Simulation summary

crystal; case; functional; remark; result
glassy InGaZnO4; "O atom (bonded to 2 In and 1 Ga; 3.04 Å from the defect) at an O vacancy (charge +2; the missing O was bonded to 2 In and 1 Zn; nearest metals In at 2.2 Å, Ga at 2.4 Å, Zn at 2.7 Å, Ga at 3.0 Å and In at 3.0 Å)"; LAK on r2SCAN geometries; "such values missed their lab check; a learned potential made the glass"; ¹⁷O quadrupolar coupling constant C_Q 5.47 MHz
a-InGaO (In:Ga = 1:1); "O atom (bonded to 2 In and 2 Ga; 3.17 Å from the defect) at interstitial H (charge +1; as a hydroxyl; nearest metals Ga at 2.4 Å, In at 2.6 Å, In at 2.6 Å, In at 2.9 Å and In at 3.2 Å)"; LAK on r2SCAN geometries; "such values missed their lab check; a learned potential made the glass"; ¹⁷O quadrupolar coupling constant C_Q 3.47 MHz
amorphous In-Ga oxide (In:Ga = 1:5); O atom (bonded to 3 Ga at 1.80 to 1.98 Å), defect-free, quenched sample 1; LAK on r2SCAN geometries; "such values missed their lab check; a learned potential made the glass"; ¹⁷O quadrupolar coupling constant C_Q 5.02 MHz
In-Ga-Zn oxide (amorphous, 1:2:1 metal atomic ratio); "O atom (bonded to 1 In and 2 Ga; 2.78 Å from the defect) at interstitial H (charge +1; as a hydroxyl; nearest metals Zn at 2.3 Å, Ga at 2.5 Å, In at 2.7 Å, Zn at 2.8 Å and Ga at 3.0 Å)"; r2SCAN; "such values missed their lab check; a learned potential made the glass; includes a lasting rearrangement of the glass"; "¹⁷O quadrupolar coupling constant C_Q 4.68 MHz; EFG asymmetry parameter η 0.33"
a-InZnO (In:Zn = 2:1); "O atom (of a hydroxyl; neighbours Zn at 2.00 Å (which has 4 O), In at 2.18 Å (6 O), In at 2.26 Å (6 O); H at 1.011 Å; 1.01 Å from the defect) at interstitial H (charge +1; as a hydroxyl; nearest metals Zn at 2.3 Å, In at 2.6 Å, In at 2.7 Å, In at 2.8 Å and In at 2.8 Å)"; r2SCAN; "such values missed their lab check; a learned potential made the glass"; "¹⁷O quadrupolar coupling constant C_Q -3.51 MHz; EFG asymmetry parameter η 0.62"
In-Ga-Zn oxide (amorphous, 4:2:3 metal atomic ratio); O atom (bonded to 2 In and 2 Zn at 1.95 to 2.18 Å), quenched sample no. 3, free of defects; HSE06 on r2SCAN geometries; "such values missed their lab check; a learned potential made the glass; the sign means little, as η is near 1"; ¹⁷O quadrupolar coupling constant C_Q -2.79 MHz
a-InZnO (In:Zn = 1:5); "O atom (bonded to 4 Zn; 1.91 Å from the defect) at an O vacancy (charge +2; the missing O was bonded to 4 Zn; nearest metals Zn at 1.7 Å, Zn at 2.1 Å, Zn at 2.9 Å, Zn at 2.9 Å and Zn at 3.0 Å)"; LAK on r2SCAN geometries; "such values missed their lab check; a learned potential made the glass"; ¹⁷O quadrupolar coupling constant C_Q 2.12 MHz
glassy In2O3; "O atom (bonded to 4 In; 3.93 Å from the defect) at interstitial H (charge -1; as a hydroxyl; nearest metals In at 2.6 Å, In at 2.7 Å, In at 2.7 Å, In at 3.2 Å and In at 3.2 Å)"; HSE06 on r2SCAN geometries; "such values missed their lab check; a learned potential made the glass; it may ionize in a larger cell; metals trap two of the electrons, and in HSE06 such forms are almost never as stable as charge +1; includes a lasting rearrangement of the glass"; ¹⁷O quadrupolar coupling constant C_Q 2.39 MHz
a-InZnO (In:Zn = 1:1); "O atom (bonded to 2 In and 2 Zn; 3.35 Å from the defect) at interstitial H (charge -1; as a hydroxyl; nearest metals In at 2.6 Å, Zn at 2.6 Å, In at 2.6 Å, Zn at 2.7 Å and In at 2.9 Å)"; r2SCAN; "such values missed their lab check; a learned potential made the glass; it may ionize in a larger cell; metals trap two of the electrons, and in HSE06 such forms are almost never as stable as charge +1; the sign means little, as η is near 1"; "¹⁷O quadrupolar coupling constant C_Q -1.24 MHz; EFG asymmetry parameter η 0.93"
In-Ga-Zn oxide (amorphous, 1:1:4 metal atomic ratio); "O atom (bonded to 1 Ga and 3 Zn; 3.12 Å from the defect) at an O vacancy holding one H (charge +1; as H on metal; the missing O was bonded to 1 In and 3 Zn; nearest metals Zn at 1.9 Å, Zn at 1.9 Å, Zn at 1.9 Å, In at 2.4 Å and Zn at 3.4 Å)"; HSE06 on r2SCAN geometries; "such values missed their lab check; a learned potential made the glass"; ¹⁷O quadrupolar coupling constant C_Q 2.57 MHz
a-InZnO (In:Zn = 1:2); "O atom (bonded to 1 In and 2 Zn; to 1 In and 3 Zn without the defect; 2.70 Å from the defect) at interstitial H (charge -1; as a hydroxyl; nearest metals Zn at 2.5 Å, Zn at 2.5 Å, Zn at 2.6 Å, Zn at 2.6 Å and In at 2.7 Å)"; HSE06 on r2SCAN geometries; "such values missed their lab check; a learned potential made the glass; it may ionize in a larger cell; metals trap two of the electrons, and in HSE06 such forms are almost never as stable as charge +1"; ¹⁷O quadrupolar coupling constant C_Q 3.88 MHz
a-GaZnO (Ga:Zn = 5:1); "O atom (bonded to 3 Ga; 3.75 Å from the defect) at interstitial H (charge -1; as a hydroxyl; nearest metals Ga at 2.3 Å, Zn at 2.4 Å, Ga at 2.5 Å, Ga at 2.6 Å and Ga at 2.7 Å)"; r2SCAN; "such values missed their lab check; a learned potential made the glass; metals trap two of the electrons, and in HSE06 such forms are almost never as stable as charge +1; includes a lasting rearrangement of the glass"; "¹⁷O quadrupolar coupling constant C_Q 6.52 MHz; EFG asymmetry parameter η 0.36"
a-InGaO (In:Ga = 3:1); "O atom (bonded to 1 In and 3 Ga; 3.10 Å from the defect) at interstitial H (charge +1; as a hydroxyl; nearest metals In at 2.8 Å, Ga at 2.9 Å, In at 2.9 Å, In at 3.1 Å and In at 3.1 Å)"; LAK on r2SCAN geometries; "such values missed their lab check; a learned potential made the glass; includes a lasting rearrangement of the glass"; ¹⁷O quadrupolar coupling constant C_Q 4.14 MHz
In-Ga-Zn oxide (amorphous, 5:1:6 metal atomic ratio); "O atom (bonded to 3 In; to 4 In without the defect; 3.22 Å from the defect) at an O vacancy holding one H (charge +1; as H on metal; the missing O was bonded to 1 In, 1 Ga and 1 Zn; nearest metals Ga at 1.8 Å, Zn at 2.0 Å, In at 2.5 Å, Zn at 3.3 Å and In at 3.8 Å)"; r2SCAN; "such values missed their lab check; a learned potential made the glass"; "¹⁷O quadrupolar coupling constant C_Q 4.16 MHz; EFG asymmetry parameter η 0.28"
amorphous In-Ga-Zn oxide (In:Ga:Zn = 2:1:1); "O atom (bonded to 1 In, 1 Ga and 1 Zn; to 2 In, 1 Ga and 1 Zn without the defect; 2.46 Å from the defect) at an O vacancy holding one H (charge +1; as H on metal; the missing O was bonded to 1 In, 1 Ga and 1 Zn; nearest metals Ga at 1.7 Å, Zn at 2.1 Å, In at 2.1 Å, In at 3.6 Å and In at 3.8 Å)"; r2SCAN; "such values missed their lab check; a learned potential made the glass"; "¹⁷O quadrupolar coupling constant C_Q 4.29 MHz; EFG asymmetry parameter η 0.44"
In-Ga-Zn oxide (amorphous, 4:1:1 metal atomic ratio); "O atom (bonded to 4 In; 2.74 Å from the defect) at an O vacancy holding two H (charge 0; as two H on metals; the missing O was bonded to 3 In and 1 Zn; nearest metals In at 2.1 Å, In at 2.1 Å, In at 2.1 Å, In at 3.3 Å and In at 3.8 Å)"; r2SCAN; "such values missed their lab check; a learned potential made the glass; includes a lasting rearrangement of the glass"; "¹⁷O quadrupolar coupling constant C_Q 1.37 MHz; EFG asymmetry parameter η 0.60"
amorphous In-Ga-Zn oxide (In:Ga:Zn = 1:1:2); "O atom (neighbours Zn at 1.92 Å (which has 4 O), Zn at 2.01 Å (3 O), Zn at 2.07 Å (4 O), Zn at 2.13 Å (4 O); 2.49 Å from the defect) at an O vacancy (charge 0; the missing O was bonded to 1 In and 3 Zn; nearest metals In at 1.6 Å, Zn at 1.8 Å, Zn at 2.3 Å, Zn at 2.4 Å and Ga at 3.6 Å)"; HSE06 on r2SCAN geometries; "such values missed their lab check; a learned potential made the glass; the sign means little, as η is near 1"; "¹⁷O quadrupolar coupling constant C_Q 1.71 MHz; EFG asymmetry parameter η 0.89"
In-Ga-Zn oxide (amorphous, 3:1:2 metal atomic ratio); "O atom (bonded to 2 In and 2 Zn; 3.30 Å from the defect) at an O vacancy (charge 0; the missing O was bonded to 1 In, 1 Ga and 2 Zn; nearest metals In at 1.4 Å, Zn at 1.8 Å, Zn at 2.6 Å, Ga at 3.0 Å and Ga at 3.6 Å)"; HSE06 on r2SCAN geometries; "such values missed their lab check; a learned potential made the glass"; ¹⁷O quadrupolar coupling constant C_Q -1.99 MHz
amorphous Ga-Zn oxide (Ga:Zn = 1:5); "O atom (bonded to 4 Zn; 3.15 Å from the defect) at an O vacancy (charge +2; the missing O was bonded to 1 Ga and 2 Zn; nearest metals Zn at 2.0 Å, Ga at 2.0 Å, Zn at 2.5 Å, Zn at 3.2 Å and Ga at 3.2 Å)"; HSE06 on r2SCAN geometries; "such values missed their lab check; a learned potential made the glass; the sign means little, as η is near 1"; ¹⁷O quadrupolar coupling constant C_Q 1.21 MHz